Calculated properties

| Crystal | System | Functional | Remark | Result |
|---|---|---|---|---|
| amorphous Ga-Zn-O with Ga:Zn = 1:5 | O atom (bonded to 1 Ga and 3 Zn at 1.89 to 2.06 Å), melt-quench model no. 7, without defects | r2SCAN | such values missed their lab check; a learned potential made the glass; the sign means little, as η is near 1 | quadrupole coupling C_Q of ¹⁷O 2.42 MHz; field-gradient asymmetry η 0.98 |
| amorphous 4:1:1 indium-gallium-zinc oxide | O atom (bonded to 3 In and 1 Ga; 2.98 Å from the defect) at interstitial H (charge -1; as a hydroxyl; nearest metals In at 2.5 Å, In at 2.5 Å, Zn at 2.5 Å, In at 2.8 Å and In at 3.0 Å) | LAK on r2SCAN geometries | such values missed their lab check; a learned potential made the glass; metals trap two of the electrons, and in HSE06 such forms are almost never as stable as charge +1; includes a lasting rearrangement of the glass | quadrupole coupling C_Q of ¹⁷O -2.15 MHz |
| low-density a-InGaZnO4 (ρ = 5.24 g/cm³) | O atom (bonded to 1 In, 2 Ga and 1 Zn; 3.77 Å from the defect) at interstitial H (charge -1; as a hydroxyl; nearest metals Zn at 2.6 Å, In at 2.7 Å, Ga at 3.4 Å, Ga at 3.5 Å and Zn at 3.6 Å) | LAK on r2SCAN geometries | such values missed their lab check; a learned potential made the glass; metals trap two of the electrons, and in HSE06 such forms are almost never as stable as charge +1; includes a lasting rearrangement of the glass | quadrupole coupling C_Q of ¹⁷O -3.26 MHz |
| amorphous 3:1:1 indium-gallium-zinc oxide | O atom (bonded to 2 In and 3 Zn at 2.06 to 2.49 Å), melt-quench model no. 8, without defects | r2SCAN | such values missed their lab check; a learned potential made the glass | quadrupole coupling C_Q of ¹⁷O -2.18 MHz; field-gradient asymmetry η 0.61 |
| amorphous Ga-Zn oxide (Ga:Zn = 1:2) | O atom (bonded to 4 Zn; 2.81 Å from the defect) at an O vacancy (charge 0; the missing O was bonded to 1 Ga and 3 Zn; nearest metals Zn at 1.4 Å, Ga at 1.7 Å, Zn at 1.9 Å, Zn at 2.4 Å and Zn at 3.4 Å) | HSE06 on r2SCAN geometries | such values missed their lab check; a learned potential made the glass | quadrupole coupling C_Q of ¹⁷O -1.77 MHz |
| amorphous In-Ga-O with In:Ga = 2:1 | O atom (bonded to 4 In; 3.08 Å from the defect) at an O vacancy holding one H (charge -1; as H on metal; the missing O was bonded to 2 In and 1 Ga; nearest metals Ga at 1.8 Å, In at 2.0 Å, In at 2.4 Å, In at 3.4 Å and In at 3.5 Å) | LAK on r2SCAN geometries | such values missed their lab check; a learned potential made the glass; it may ionize in a larger cell; metals trap two of the electrons, and in HSE06 such forms are almost never as stable as charge +1; includes a lasting rearrangement of the glass | quadrupole coupling C_Q of ¹⁷O 1.88 MHz |
| amorphous In-Zn-O with In:Zn = 1:5 | O atom (bonded to 1 In and 3 Zn; 2.93 Å from the defect) at an O vacancy (charge 0; the missing O was bonded to 2 In and 2 Zn; nearest metals Zn at 1.7 Å, In at 1.9 Å, In at 2.3 Å, Zn at 2.3 Å and Zn at 2.9 Å) | LAK on r2SCAN geometries | such values missed their lab check; a learned potential made the glass; it may ionize in a larger cell | quadrupole coupling C_Q of ¹⁷O -1.83 MHz |
| amorphous Ga-Zn-O with Ga:Zn = 1:1 | O atom (neighbours Ga at 1.83 Å (which has 4 O), Ga at 1.84 Å (4 O), Ga at 1.93 Å (4 O); 3.35 Å from the defect) at an O vacancy holding one H (charge +1; as H on metal; the missing O was bonded to 1 Ga and 2 Zn; nearest metals Zn at 1.7 Å, Zn at 2.0 Å, Ga at 2.9 Å, Ga at 3.0 Å and Ga at 3.4 Å) | r2SCAN | such values missed their lab check; a learned potential made the glass | quadrupole coupling C_Q of ¹⁷O 4.21 MHz; field-gradient asymmetry η 0.17 |
| amorphous In-Zn-O with In:Zn = 2:1 | O atom (bonded to 3 In and 1 Zn at 2.05 to 2.17 Å), melt-quench model no. 3, without defects | r2SCAN | such values missed their lab check; a learned potential made the glass | quadrupole coupling C_Q of ¹⁷O 1.71 MHz; field-gradient asymmetry η 0.72 |
| amorphous 1:4:1 indium-gallium-zinc oxide | O atom (bonded to 2 Ga and 1 Zn; 2.42 Å from the defect) at an O vacancy (charge +2; the missing O was bonded to 2 Ga and 1 Zn; nearest metals Ga at 2.1 Å, Ga at 2.4 Å, Ga at 2.8 Å, Ga at 3.0 Å and Zn at 3.2 Å) | LAK on r2SCAN geometries | such values missed their lab check; a learned potential made the glass | quadrupole coupling C_Q of ¹⁷O 4.83 MHz |
| amorphous 2:3:1 indium-gallium-zinc oxide | O atom (bonded to 3 In; 3.01 Å from the defect) at interstitial H (charge +1; as a hydroxyl; nearest metals Zn at 2.5 Å, In at 2.7 Å, Zn at 2.7 Å, In at 2.8 Å and Ga at 3.1 Å) | HSE06 on r2SCAN geometries | such values missed their lab check; a learned potential made the glass; includes a lasting rearrangement of the glass | quadrupole coupling C_Q of ¹⁷O 5.43 MHz |
| In2O3 with an amorphous structure | O atom (bonded to 4 In; to 3 In without the defect; 3.82 Å from the defect) at interstitial H (charge -1; as a hydroxyl; nearest metals In at 2.5 Å, In at 2.6 Å, In at 2.8 Å, In at 2.9 Å and In at 3.3 Å) | HSE06 on r2SCAN geometries | such values missed their lab check; a learned potential made the glass; it may ionize in a larger cell; metals trap two of the electrons, and in HSE06 such forms are almost never as stable as charge +1 | quadrupole coupling C_Q of ¹⁷O 3.28 MHz |
| amorphous 5:1:6 indium-gallium-zinc oxide | O atom (bonded to 2 In, 1 Ga and 1 Zn; 3.11 Å from the defect) at an O vacancy holding one H (charge -1; as H on metal; the missing O was bonded to 4 In; nearest metals In at 1.5 Å, In at 2.1 Å, In at 2.2 Å, In at 2.5 Å and Zn at 3.7 Å) | LAK on r2SCAN geometries | such values missed their lab check; a learned potential made the glass; it may ionize in a larger cell; metals trap two of the electrons, and in HSE06 such forms are almost never as stable as charge +1 | quadrupole coupling C_Q of ¹⁷O 2.34 MHz |
| amorphous 2:1:3 indium-gallium-zinc oxide | O atom (bonded to 2 In, 1 Ga and 1 Zn; to 1 In, 1 Ga and 1 Zn without the defect; 3.36 Å from the defect) at an O vacancy (charge +2; the missing O was bonded to 2 Ga and 2 Zn; nearest metals Ga at 1.9 Å, Zn at 2.4 Å, Ga at 2.4 Å, Zn at 2.5 Å and Zn at 3.6 Å) | HSE06 on r2SCAN geometries | such values missed their lab check; a learned potential made the glass; includes a lasting rearrangement of the glass; the sign means little, as η is near 1 | quadrupole coupling C_Q of ¹⁷O -3.02 MHz |
| amorphous In-Ga-O with In:Ga = 1:1 | O atom (bonded to 3 In and 1 Ga; 3.74 Å from the defect) at an O vacancy (charge +2; the missing O was bonded to 3 In; nearest metals In at 2.7 Å, In at 2.7 Å, Ga at 2.8 Å, In at 2.9 Å and In at 3.2 Å) | HSE06 on r2SCAN geometries | such values missed their lab check; a learned potential made the glass | quadrupole coupling C_Q of ¹⁷O 2.23 MHz |
| amorphous 1:1:4 indium-gallium-zinc oxide | O atom (bonded to 4 Zn; 3.53 Å from the defect) at an O vacancy (charge +2; the missing O was bonded to 4 Zn; nearest metals Zn at 1.9 Å, Zn at 2.0 Å, Zn at 2.2 Å, Zn at 2.5 Å and Zn at 3.4 Å) | LAK on r2SCAN geometries | such values missed their lab check; a learned potential made the glass; includes a lasting rearrangement of the glass | quadrupole coupling C_Q of ¹⁷O 2.47 MHz |